Calculated properties

DFT-PBE predicts that a neutral missing Ba atom (v_{Ba}) in tetragonal barium titanate (30-atom supercell, elemental reference states) has a defect formation energy of 8.4 eV.